the (1 1 0) A-site-ordered perovskite Mn4Cu3CaO12 surface (top layer 2 O, then O, from the bulk band edges) was studied in HSE06, where its IP equals 7.27 eV.